Calculations on OsAl (space group Pm-3m) with vdW-DF-C09 yield an electronic DOS in a window of about ±0.4 eV centered on the Fermi energy of 0.679 states/eV per atom. Calculations on GaB2N2P (space group No. 119) (+2.4% (001) biaxial strain) with PBEsol yield an elastic stiffness constant C13 of 121.9 GPa, an elastic stiffness constant C33 of 363.6 GPa, an elastic stiffness constant C44 of 174.6 GPa, a ΔE vs. the undeformed cell of 12.87 meV atom⁻¹, a mean in-plane stress (negative in compression) of 8.787 GPa and a VRH Poisson's ratio of 0.183. With LDA, we obtain for SrZnSbF (space group No. 129) a volume of 20 A^3/atom. With SCAN, we obtain for ScSe (space group No. 225) (lattice fixed to that of YSe) a computed electronic band gap of 0.0 eV. With PET-MAD-S 1.6 (machine-learned potential), we obtain for Ba2MgWS6 (space group Fm-3m) an isotropic aggregate VP of 4.795 km/s, a vt (polycrystal) of 2.636 km/s and a θD from elastic constants of 307.0 K. Calculations on cubic ReO3 (space group No. 221) (under biaxial strain of +2.4% in the (001) plane, other dimensions fixed) with PBE (remark: doubtful) yield an electronic DOS in a window of about ±0.2 eV centered on the Fermi energy of 0.232 states/eV per atom. Calculations on AgCuIn (space group No. 216) with revPBE yield a lowest zone-center optical phonon frequency (negative if imaginary) of 106.3 cm⁻¹. With PBEsol, we obtain for LiRuGa2 (space group No. 225) (remark: without LO-TO splitting) a highest Γ-point phonon frequency of 407 cm⁻¹.